| Formula | Symmetry | System | Theory | Result |
|---|---|---|---|---|
| monoclinic Hg$_3$MgGe$_2$Se$_8$ | C2 | -0.8% biaxial strain in the (001) plane | DFT-r2SCAN | calculated smallest direct gap 0.855 eV |
| In4TeSeS2 | No. 6 | - | HSE06@PBE | calculated band gap 0.99 eV |
| trigonal Ge$_2$SbGaTe$_5$ | P3m1 | at 2 GPa | DFT (LDA) | density of states within about 0.2 eV of the Fermi level 0.256 states/eV per atom |
| orthorhombic CuAuSb | Pmm2 | -0.5% biaxial strain in the (001) plane | DFT-PBEsol | volume 18.3 Å³/atom |
| Al3Sn | Pm-3n | - | DFT-PBEsol | density 4.237 g/cm³; mean distance to the nearest neighbour 2.774 Å; lattice constant a 5.389 Å; mean distance from the Al site to its 14 nearest neighbours 3.131 Å |
| orthorhombic Cu$_3$Gd$_2$P$_4$ | Ibam | - | PBE+U | formation energy -0.69 eV/atom |
| Ti3LaB | Pm-3m | - | DFT (LDA) | density 5.714 g/cm³; mean distance to the nearest neighbour 2.383 Å; lattice constant a 4.401 Å; mean distance from the Ti site to its 2 nearest neighbours 2.201 Å |
| orthorhombic NbTiGeSi$_3$ | C222 | - | PET-OMat-S (machine-learned potential) | volume 14.9 Å³/atom |